Computed values

Within r2SCAN+rVV10, MeOH adsorbed on amorphous Si3N4 with 4.3 F and 4.3 NH per nm² (adsorbed without dissociation, 0.86/nm²) (remark: one small patch, and a learned potential made the glass; the surface is metastable, as it has a lower form) is found to have a shortest bond from adsorbate O to surface Si of 2.01 Å, a shortest hydrogen bond (O-H···N, from the adsorbate's H to the acceptor) of 1.84 Å, a largest change in O-H bond length on adsorption of 0.033 Å, a largest change in C-O bond length on adsorption of 0.023 Å and a largest change in C-H bond length on adsorption of -0.008 Å.